[DFT (PBEsol)] epsilon-SnAg3, +2% biaxial strain in the (100) plane: avg. in-plane stress (+ = tension) = 2.217 GPa
[r2SCAN meta-GGA] sanmartinite (zinc tungstate), +2% biaxial strain in the (010) plane, other dimensions held: avg. in-plane stress (+ = tension) = 7.114 GPa
[r2SCAN meta-GGA] Hf2GaRbO6 (P4/mmm, No. 123), +3% biaxial strain in the (110) plane: avg. in-plane stress (+ = tension) = 8.799 GPa
[DFT (PBEsol)] ordered Sn3Te0.5Se0.5 (Pmm2, No. 25), -0.8% biaxial strain in the (010) plane: avg. in-plane stress (+ = tension) = -1.117 GPa
[r2SCAN meta-GGA] inverse Heusler Mn2CoGe (F-43m), -1.5% biaxial strain in the (001) plane (remark: doubtful: the run may have ended in a false, metastable or unconverged electronic or spin state): avg. in-plane stress (+ = tension) = -0.113 GPa
[r2SCAN meta-GGA] Au3Cr (Pm-3m, No. 221), +1% biaxial strain in the (001) plane: avg. in-plane stress (+ = tension) = 0.996 GPa
[DFT (PBEsol)] CuNa2SbS4 (Amm2, No. 38), +1.5% biaxial strain in the (001) plane: avg. in-plane stress (+ = tension) = 0.480 GPa
[r2SCAN meta-GGA] W3Ta2C2N3 (Amm2, No. 38), -4.5% biaxial strain in the (010) plane: avg. in-plane stress (+ = tension) = -45.19 GPa
[DFT (PBEsol)] Ti2In2O7 (C2/m, No. 12), +2% biaxial strain in the (001) plane, other dimensions held: avg. in-plane stress (+ = tension) = 5.928 GPa
[r2SCAN meta-GGA] RuMn4Nb5 (P4/mmm, No. 123), +2% biaxial strain in the (001) plane: avg. in-plane stress (+ = tension) = 8.875 GPa
[HSE06 hybrid DFT] PdCaBN (P4/nmm, No. 129), +2% biaxial strain in the (110) plane: avg. in-plane stress (+ = tension) = 4.941 GPa
[DFT (PBEsol)] LiAs3O8 (C2/m, No. 12), +3% biaxial strain in the (001) plane, other dimensions held: avg. in-plane stress (+ = tension) = 6.518 GPa
[r2SCAN meta-GGA] Pt4CaSrSb4 (P4mm, No. 99), +3% biaxial strain in the (001) plane: avg. in-plane stress (+ = tension) = 2.357 GPa
[r2SCAN meta-GGA] tin niobate (C2/c, No. 15), +4.5% biaxial strain in the (001) plane, other dimensions held: avg. in-plane stress (+ = tension) = 10.22 GPa